Calculated properties

When the dissociation of adsorbed AlCl₃ into adsorbed AlCl₂ and Cl on AlCl-precovered Ir(111) (4.8 AlCl per nm²) (1.03 nm² cell) is calculated with harmonic transition-state theory on RPBE//rev-vdW-DF2, the log10 of the reverse rate coefficient in s⁻¹ per surface site at 300 °C, for unit coverages of the reacting species is 9.7 and the log10 γ (reaction probability per gas-phase collision with the surface, no blocking by the layer, 300 °C) is -2.6.
When the reaction Ru(C6H6)(chd)* + O* → Ru(cyclo[CCHCHCHCHCH])(chd)* + OH* on Ru(10-11) (chd: 1,3-cyclohexadiene) is calculated with harmonic transition-state theory on optB88-vdW//rev-vdW-DF2 (remark: the same calculation in rev-vdW-DF2 missed its lab check on barriers; an adsorbate's ring lies on the surface, and has nearly left its metal), the log10 of the reverse rate coefficient in s⁻¹ per surface site at 300 °C, for unit coverages of the reacting species is -19.5.
We ran harmonic transition-state theory on optB88-vdW//rev-vdW-DF2 on the reaction NiCl2* → NiCl* + Cl* on Si-terminated NiSi2(111) precovered with 7.8 H per nm² (1.15 nm² cell) (remark: the same calculation in rev-vdW-DF2 missed its lab check on clean surfaces' barriers; an adsorbed state may be short-lived; the layer rearranges into a higher form than its reference, and a lower one may exist) and found that its log10 of the reverse rate coefficient in s⁻¹ per surface site at 300 °C, for unit coverages of the reacting species is 4.9.